First-principles data

formula	system	functional	remark	⁷¹Ga C_Q [MHz]	EFG asymmetry parameter η
amorphous InGaZnO4	Ga atom (with a share of the trapped electrons; neighbours O at 1.86, 1.89 and 1.91 Å; nearest metal Ga at 2.71 Å; 1.53 Å from the defect) at an O vacancy (charge 0; the missing O was bonded to 1 In, 2 Ga and 1 Zn; nearest metals Ga at 1.5 Å, Ga at 1.7 Å, Zn at 2.2 Å, In at 2.4 Å and Ga at 3.5 Å)	LAK on r2SCAN geometries	such values missed their lab check; a learned potential made the glass	-8.8	0.63